- ZrTiO4 (C2/m): DFT-PBEsol min. O–1NN distance 1.758 angstrom, maximum first-shell bond length around oxygen 2.203 angstrom
- MnVP2 (P-3m1): DFT-PBE magnetization M 0.4 Bohr magnetons per atom
- ordered Al0.25In0.75N (P-43m): DFT-PBE calculated direct gap Eg,dir 0.445 eV
- YAlN2 (R3m): DFT-PBE directional harmonic mean hole mass ⟨1/mh*⟩⁻¹ 2.426 m0, Voigt–Reuss–Hill shear modulus 22.83 GPa, E_VRH 64.68 GPa, C11 197.4 GPa, C12 80.49 GPa
- ordered AlAs0.5Sb0.5 (P3m1): PBE+D3(BJ) heat of formation -0.2 eV atom⁻¹
- iron(II,III) oxide (F-43m): HSE03 calculated bandgap 0.0 eV
- NaLiMn2Se4 (Pm): DFT-PBE average volume per atom 24 Å³/atom
- In4Al2P5As (Pm): DFT-PBE average volume per atom 25 Å³/atom
- Sn2GeSiO8 (Cmmm), +3% (001) biaxial strain: DFT-PBEsol calculated direct gap Eg,dir 0.767 eV
- Li2NiW2O8 (P-1), -1% biaxial strain in the (010) plane: DFT-PBE magnetization M 0.2 Bohr magnetons per atom
- manganese disulfide (Pnnm), uniaxial [100] strain of +1.5%: DFT-r2SCAN (remark: doubtful) density of states within about 0.2 eV of the Fermi energy 0.200 states/eV per atom
- Sn2GeSe6 (C2/m), +2.4% (001) biaxial strain: PBE+D3(BJ) a 13.99 angstrom, b-axis lattice constant 3.858 angstrom, cell length c 8.726 angstrom, density 5.710 g/cm^3, average nearest-neighbor distance 2.644 angstrom, min. Ge–1NN distance 2.571 angstrom
- SrZrN2 (R-3m), -2.4% biaxial strain in the (0001) plane: DFT-PBE ΔE vs. the undeformed cell 20.02 meV/atom, mean in-plane stress σ∥ (positive = tensile) -9.351 GPa
- Ta4MoS10, sheet, +3.2% biaxial strain in its plane: DFT-r2SCAN WF 6.1 eV
- In3GaAs3P (Amm2): r2SCAN+D3(BJ)-ATM B0 65 GPa
- CuAu-ordered GaAs0.5Sb0.5: PBE+D3(BJ) (remark: doubtful) C44 42.20 GPa, Poisson's ratio νH in the Hill approximation 0.267, empirically estimated Vickers hardness 4.762 GPa, polycrystalline longitudinal sound velocity 4.316 km/s, polycrystalline transverse sound velocity 2.435 km/s, ΘD (elastic) 271.4 K